DFT results

compound & system & method & remark & E_sol (ref. bulk Sb) [eV] & solution energy relative to an isolated Sb atom [eV] \\
\hline
one extra Sb atom in organosilicate glass (SiCOH) with a 1:1 methyl:Si ratio & q = 0, ensemble mean over amorphous models, lowest-energy site in each & r2SCAN & not checked against measurements; the glass is a bond-switching model & 2.11 & -0.43 \\